Simulation summary

Formula	Case	Method	Remark	Result
single H substituting for one O in amorphous In–Nb oxide of composition In:Nb = 5:1	avg. over sites	r²SCAN + transition-state theory	a learned potential made the glass; not checked against measurements	common logarithm of the jump frequency in s⁻¹ for the lowest-barrier H migration step among metal cations, charge state +1, at 100 °C -6.1; common logarithm of the jump frequency in s⁻¹ for the lowest-barrier H migration step among metal cations, charge state +1, at 250 °C -0.7; common logarithm of the jump frequency in s⁻¹ for the lowest-barrier H migration step among metal cations, charge state +1, at 400 °C 2.3
Cl_O in amorphous In-Zn oxide (In:Zn = 2:1)	avg. over sites	DD-PBE0 + transition-state theory with r²SCAN prefactors	a learned potential made the glass; not checked against measurements; only 4 of 8 sites gave a value; a lower hop is often missed; one hop doesn't show how mobile it is	log10 of the lowest-barrier Cl jump rate, s⁻¹, charge state +1, T = 100 °C -7.9; log10 of the lowest-barrier Cl jump rate, s⁻¹, charge state +1, T = 250 °C -1.7; log10 of the lowest-barrier Cl jump rate, s⁻¹, charge state +1, T = 400 °C 1.7